Calculated properties

V3Sn5Ge (C2) was studied in DFT-PBEsol, where its enthalpy of mixing ΔH_mix from the P6222 end members VGe2 and VSn2 equals 31.02 meV atom⁻¹, its ν_VRH equals 0.257, its polycrystalline longitudinal sound velocity equals 4.903 km/s, its aggregate shear-wave velocity V_S equals 2.805 km/s and its Debye temperature from elastic constants equals 352.1 K.